Calculated properties

Mn7SiO16 (P2/c) by r2SCAN+U -> G 152.8 GPa, elastic modulus 378 GPa
orthorhombic NiNbGe (Pnma) by r²SCAN -> G 78 GPa, elastic modulus 208 GPa
Er4Mg3In (Im-3m), no spin by PBE -> G 24 GPa, elastic modulus 62 GPa
Y3RhTe4 (Amm2) by r2SCAN+rVV10 -> G 26 GPa, elastic modulus 66 GPa
triclinic sodium lutetium fluoride (P1) by r²SCAN -> G 49 GPa, elastic modulus 124 GPa
cubic Cs2PoTeO6 (Fm-3m) by r2SCAN+rVV10 -> G 82.4 GPa, elastic modulus 205 GPa
tetragonal Nb5Zr2Mg (P4/mmm) by r²SCAN -> G 16 GPa, elastic modulus 44 GPa
hexagonal Be2Ta (P6_3/mmc) by r²SCAN -> G 127 GPa, elastic modulus 306 GPa
hexagonal CuY3Li2Ge3 (P-6m2) by r²SCAN -> G 46.8 GPa, elastic modulus 116 GPa
hexagonal ReWB (P-62m), no spin by PBE -> G 157 GPa, elastic modulus 410 GPa
tetragonal Ni2PrGe2 (P4/nmm) by PBE -> G 50.8 GPa, elastic modulus 133 GPa
orthorhombic PtY2 (Pnma), no spin by r²SCAN -> G 24 GPa, elastic modulus 66 GPa
orthorhombic Au2Gd (Imma) by r²SCAN -> G 16 GPa, elastic modulus 47 GPa
cubic ReHf (Pm-3m) by r²SCAN -> G 83 GPa, elastic modulus 222 GPa
tetragonal CuRuYP2 (P4/nmm), no spin by r²SCAN -> G 74 GPa, elastic modulus 187 GPa
orthorhombic MnTc2B3 (Cmcm) by r²SCAN -> G 163 GPa, elastic modulus 413 GPa